First-principles data

Q: What does GGA-PBEsol give for Hg3Cu7 in No. 12 (ε = +3% along [001], all other strain components zero)?
A: The calculated E_gap is 0.00 eV.

Task: estimate the HSE result for CaMnAsH in No. 129 (at a pressure of 5 GPa).
Answer: calculated E_gap 0.00 eV